Computed values

With r²SCAN, we obtain for Cd4Pb2S3Se3 (P3m1) a direction-averaged hole mass m<sub>h</sub> (harmonic mean) of 0.910 mₑ.
With r²SCAN, we obtain for NaLaTi<sub>2</sub>O<sub>6</sub> (sodium lanthanum titanate) (P4/mmm, No. 123) (remark: doubtful) a direction-averaged hole mass m<sub>h</sub> (harmonic mean) of 1.232 mₑ.
Calculations on HfTiO<sub>4</sub> (hafnium titanate) (I4<sub>1</sub>md, No. 109) (+0.75% biaxial strain in the (001) plane) with PBEsol yield a direction-averaged hole mass m<sub>h</sub> (harmonic mean) of 2.474 mₑ, a strain energy E<sub>s</sub> of 1.324 meV atom⁻¹ and a mean in-plane stress (negative in compression) of 2.762 GPa.
With PBE+D3(BJ), we obtain for InSbSe<sub>2</sub>Te (R3m, No. 160) (remark: doubtful: the gap is so narrow that the bands may be inverted) a direction-averaged hole mass m<sub>h</sub> (harmonic mean) of 0.445 mₑ.